Simulation summary

Formula & Symmetry & Theory & Result \\
\hline
RbTl2CeCl6 & P21/c & r2SCAN+U & site-resolved magnetic moment (Ce) 0.99 μB \\
LaRu$_2$Si (lanthanum ruthenium silicide) & Cmcm, No. 63 & r2SCAN meta-GGA & shear modulus of elasticity 50.9 GPa; tensile modulus 136 GPa; Poisson ratio 0.34; density ρ 8.06 g/cm^3; bulk modulus (K) 140 GPa; universal anisotropy index (5G_V/G$_R$ + K$_V$/K$_R$ − 6) 0.65 \\
KPu2F8 & C2/m & r2SCAN meta-GGA & shear modulus of elasticity 23.7 GPa; tensile modulus 62.4 GPa; Poisson ratio 0.32; density ρ 6.80 g/cm^3; bulk modulus (K) 52.6 GPa; universal anisotropy index (5G_V/G$_R$ + K$_V$/K$_R$ − 6) 3.3 \\
ScMg$_3$In intermetallic & R3m, No. 160 & r2SCAN meta-GGA & heat of formation -0.14 eV atom⁻¹ \\